First-principles data

alpha-Al2O3 (R-3c), C on O's site next to C on O's site, in its lowest form at each charge by DD-r2SCAN (remark: the supercell may bias an open shell's anisotropy; not checked against measurements) => lowest principal value of the defect elastic dipole, q = +1, Fermi energy at the valence-band maximum (expansion positive) 5.7 eV, intermediate principal value of the elastic dipole tensor (positive = expansive) for charge state +1, Fermi level at the VBM 15.2 eV, highest elastic dipole principal value for the defect with charge +1, Fermi level at the top of the valence band (expansion positive) 30.5 eV
diamond (carbon), Mg–Be complex (MgC–BeC), ground-state configuration in each charge state by r²SCAN => lowest principal elastic dipole moment at charge 0 (positive sign: defect expands the lattice) 22.0 eV, intermediate eigenvalue of the elastic dipole tensor in charge state 0 (positive for lattice expansion) 33.7 eV, elastic dipole tensor, max. principal value (q = 0, > 0 for expansion) 33.7 eV
CuAu-I ordered InGaAs2 (P-4m2), substitutional Ta on the Ga site (TaGa), ordered alloy, lowest-energy configuration for each charge state by HSE (remark: not checked against measurements) => lowest principal value of the defect elastic dipole, q = +1, Fermi energy at the valence-band maximum (expansion positive) 0.1 eV, intermediate principal value of the elastic dipole tensor (positive = expansive) for charge state +1, Fermi level at the VBM 4.6 eV, highest elastic dipole principal value for the defect with charge +1, Fermi level at the top of the valence band (expansion positive) 4.6 eV
zincblende zinc sulfide (F-43m), vacancy–Na complex (VZn–NaZn), ground-state configuration in each charge state by DD-r2SCAN (remark: not checked against measurements) => lowest principal value of the defect elastic dipole, q = -1, Fermi energy at the valence-band maximum (expansion positive) -5.8 eV, intermediate principal value of the elastic dipole tensor (positive = expansive) for charge state -1, Fermi level at the VBM 4.5 eV, highest elastic dipole principal value for the defect with charge -1, Fermi level at the top of the valence band (expansion positive) 6.4 eV
rocksalt titanium carbide (Fm-3m), substitutional Be on the Ti site (BeTi) by RPBE (remark: not checked against measurements) => lowest eigenvalue of the elastic dipole tensor (positive for lattice expansion) -2.6 eV, middle principal value of the elastic dipole tensor P_ij (positive = expands the crystal) -2.6 eV, largest principal value of the elastic dipole tensor (positive for lattice expansion) -0.5 eV
wurtzite BeO (P63mc), Ca on Be's site next to a vacancy of Be, in the lowest form on its migration path by GGA-PBEsol (remark: a rival form or path lies close; not checked against measurements) => lowest principal value of the defect elastic dipole, q = -2, Fermi energy at the valence-band maximum (expansion positive) 13.6 eV, intermediate principal value of the elastic dipole tensor (positive = expansive) for charge state -2, Fermi level at the VBM 29.3 eV, highest elastic dipole principal value for the defect with charge -2, Fermi level at the top of the valence band (expansion positive) 34.8 eV
gallium nitride, Sn–Mn complex (SnGa–MnGa), ground-state configuration in each charge state by HSE (remark: not checked against measurements) => lowest principal value of the defect elastic dipole, q = +1, Fermi energy at the valence-band maximum (expansion positive) 4.3 eV, intermediate principal value of the elastic dipole tensor (positive = expansive) for charge state +1, Fermi level at the VBM 11.3 eV, highest elastic dipole principal value for the defect with charge +1, Fermi level at the top of the valence band (expansion positive) 14.3 eV
beta-silicon nitride (P63/m), Ti–B complex (TiSi–BSi), ground-state configuration in each charge state by r²SCAN (remark: not checked against measurements) => lowest principal value of the defect elastic dipole, q = -1, Fermi energy at the valence-band maximum (expansion positive) -4.9 eV, intermediate principal value of the elastic dipole tensor (positive = expansive) for charge state -1, Fermi level at the VBM 1.7 eV, highest elastic dipole principal value for the defect with charge -1, Fermi level at the top of the valence band (expansion positive) 3.1 eV
c-boron nitride, Hf at an interstitial site (Hf_i), at the lowest point of the migration energy curve by GGA-PBEsol (remark: not checked against measurements) => lowest principal value of the defect elastic dipole, q = +4, Fermi energy at the valence-band maximum (expansion positive) 58.5 eV, intermediate principal value of the elastic dipole tensor (positive = expansive) for charge state +4, Fermi level at the VBM 59.4 eV, highest elastic dipole principal value for the defect with charge +4, Fermi level at the top of the valence band (expansion positive) 59.4 eV
germanium, F–S complex (F_i–S_Ge), ground-state configuration in each charge state by DD-r2SCAN => lowest principal value of the defect elastic dipole, q = -1, Fermi energy at the valence-band maximum (expansion positive) -1.3 eV, intermediate principal value of the elastic dipole tensor (positive = expansive) for charge state -1, Fermi level at the VBM 7.4 eV, highest elastic dipole principal value for the defect with charge -1, Fermi level at the top of the valence band (expansion positive) 11.1 eV
ferroelectric orthorhombic hafnium oxide, N–N complex (NO–NO), ground-state configuration in each charge state by HSE (remark: the supercell may bias an open shell's anisotropy; not checked against measurements) => lowest principal value of the defect elastic dipole, q = +3, Fermi energy at the valence-band maximum (expansion positive) 11.0 eV, intermediate principal value of the elastic dipole tensor (positive = expansive) for charge state +3, Fermi level at the VBM 14.4 eV, highest elastic dipole principal value for the defect with charge +3, Fermi level at the top of the valence band (expansion positive) 24.3 eV
α-quartz silica (P3221), Mg–B complex (MgSi–BSi), ground-state configuration in each charge state by DD-r2SCAN (remark: not checked against measurements) => lowest principal value of the defect elastic dipole, q = -1, Fermi energy at the valence-band maximum (expansion positive) -5.3 eV, intermediate principal value of the elastic dipole tensor (positive = expansive) for charge state -1, Fermi level at the VBM 7.0 eV, highest elastic dipole principal value for the defect with charge -1, Fermi level at the top of the valence band (expansion positive) 10.2 eV